Calculated properties

formula  symmetry  case  theory  remark  calculated largest Eg near the Fermi energy [eV]  calculated HOMO-LUMO gap [eV]
In2GaP3  P3m1  point defect V_P^× (next to 1 Ga and 3 In), supercell of 24 atoms  r2SCAN  doubtful: the moment doesn't fit the electron count, so bands are partly filled on this k-mesh  0.296  0.000
Mo2SSe3  P3m1  -  GFN1-xTB (tight binding)  doubtful: it relaxed to a cell whose proportions differ from the given one's by over 8%  0.802  0.802